Q: What does PBE give for Li6MgSi2 (P3m1, No. 156)?
A: The formation energy is -0.2 eV per atom.

Task: estimate the PBE result for La2CoSnO6 (P21/c).
Answer: formation energy -2.3 eV per atom

Task: estimate the r2SCAN result for Mg2MnPI3 (Pmm2).
Answer: formation energy -1.0 eV per atom

Q: What does r2SCAN+rVV10 give for RbAgO2 (Cmcm, No. 63)?
A: The formation energy is -0.8 eV per atom.

Q: What does r2SCAN give for CsTlPdF6 (F-43m, No. 216)?
A: The formation energy is -2.0 eV per atom.

Task: estimate the r2SCAN+rVV10 result for CaPdO3 (R-3).
Answer: formation energy -1.7 eV per atom

Q: What does r2SCAN+U give for LiTiSi2O6 (C2/c, No. 15)?
A: The formation energy is -3.1 eV per atom.

Task: estimate the r2SCAN result for K2MgNbF6 (Fm-3m).
Answer: formation energy -3.1 eV per atom